{"compound": "Mo3Cu4Al4", "space_group": "Cm, monoclinic", "system": "neutral Cu-site vacancy (V_{Cu}) (site 1 of 4), 33-atom supercell", "method": "r2SCAN", "mean outward shift of the defect site's first shell of neighbours [Å]": -0.007, "largest shift of a host atom [Å]": 0.086}
{"compound": "Be2Mg4TeSe2S3", "space_group": "Cm, monoclinic", "method": "HSE06", "formation energy [eV per atom]": -1.13}
{"compound": "K2MgGeS4", "space_group": "C2, monoclinic", "system": "Si-for-Ge substitution (Si_{Ge}), 1 out of 4", "method": "r2SCAN", "calculated widest gap near the Fermi level [eV]": 3.497, "calculated gap between filled and empty levels [eV]": 3.497}
{"compound": "NbV5MoMn", "space_group": "Amm2, orthorhombic", "method": "r2SCAN", "volume [Å³ per atom]": 13.8}
{"compound": "Ba2CN2Br2(010) surface", "space_group": "C2/m, monoclinic", "system": "11.5 Å thick film", "method": "LDA", "electron affinity [eV]": 1.98}
{"compound": "Au3Sb2", "system": "thin (0001)-oriented layer, t ≈ 8 Å, outermost Au atoms replaced with Pt", "method": "v2-sregTM", "density of states within about 0.2 eV of the Fermi level [states/eV per atom]": 0.550}
{"compound": "Ba9In4", "space_group": "I4/m", "system": "(101) surface, 10.8 Å film", "method": "LDA", "remark": "doubtful: it includes the strain energy of another functional's geometry", "surface energy [J/m²]": 0.61}
{"compound": "Nb5Ge(010) surface", "space_group": "Cmmm, orthorhombic", "system": "6.8 Å thick film", "method": "r²SCAN+SOC", "surface energy [J/m²]": 2.69}
{"compound": "In4Ga2B2As7N", "space_group": "Cm", "system": "middle pair", "method": "r2SCAN", "lattice constant a [Å]": 13.82, "lattice constant b [Å]": 7.770, "lattice constant c [Å]": 13.64, "shortest distance between the two N atoms [Å]": 4.853}
{"compound": "hexagonal La2O3", "space_group": "P-3m1", "system": "(10-11) surface, 8.9 Å film", "method": "HSE06", "surface energy [J/m²]": 1.12}
{"compound": "Ca2YCu2", "space_group": "P4/mbm, tetragonal", "method": "r²SCAN-L", "density of states within about 0.4 eV of the Fermi level [states/eV per atom]": 0.751}
{"compound": "NbWS2Se2", "space_group": "C2/m, monoclinic", "system": "two-dimensional crystal, 1 monolayer", "method": "r²SCAN+D3(BJ)", "remark": "doubtful", "work function [eV]": 5.77}
{"compound": "CuIn", "space_group": "I4/m, tetragonal", "system": "neutral He interstitial (He_{i}), 24-atom supercell", "method": "r²SCAN-L", "density of states within about 0.4 eV of the Fermi level [states/eV per atom]": 0.347}
{"compound": "PdAu2Cu2Zn2(001) surface", "space_group": "C2/m, monoclinic", "system": "12.5 Å thick film", "method": "r2SCAN", "work function [eV]": 4.57}
{"compound": "Ag3BiSe4", "space_group": "I-42m, tetragonal", "system": "Mg-for-Ag substitution (Mg_{Ag}) (site 1 of 2), 1 out of 12", "method": "PET-OMat-S (machine-learned potential)", "substitution energy [eV]": -2.26}
{"compound": "Sc2ZrGa9", "space_group": "P4/mmm", "system": "neutral Zr-on-Sc antisite, 24-atom cell", "method": "r2SCAN", "remark": "doubtful", "density of states within about 0.4 eV of the Fermi level [states/eV per atom]": 0.369}
{"compound": "La9In3O2", "space_group": "P-3m1", "method": "BEEF-vdW", "density of states within about 0.4 eV of the Fermi level [states/eV per atom]": 1.068}
{"compound": "L12 VPd3", "method": "SOGGA", "density of states within about 0.4 eV of the Fermi level [states/eV per atom]": 0.993, "spin polarisation near the Fermi level [%]": 73.93, "largest spin moment on one atom [μB]": 1.222}
{"compound": "TaW2S4Se2", "space_group": "Cm, monoclinic", "system": "two-dimensional crystal, 2 layers thick", "method": "rVV10", "density of states within about 0.2 eV of the Fermi level [states/eV per atom]": 0.376}
{"compound": "CaRuB", "space_group": "P4/nmm", "method": "MS-PBEl", "density of states within about 0.4 eV of the Fermi level [states/eV per atom]": 0.561}
{"compound": "Mg8Ag2In(010) surface", "space_group": "Imm2, orthorhombic", "system": "7.1 Å thick film", "method": "PBEsol", "surface energy [J/m²]": 0.81}
{"compound": "Co3Pd", "space_group": "Pm-3m, cubic", "method": "EAM (force field)", "lowest optical phonon at the zone centre (negative if imaginary) [cm⁻¹]": 163.4}
{"compound": "cubic barium disilicide", "system": "neutral K interstitial (K_{i}), 24-atom supercell", "method": "SG4", "calculated gap between filled and empty levels [eV]": 0.000}
{"compound": "Sr2Sb2O2Te3", "space_group": "C2/m, monoclinic", "method": "MACE-MPA-0+D3(BJ) (machine-learned potential)", "bulk modulus [GPa]": 39}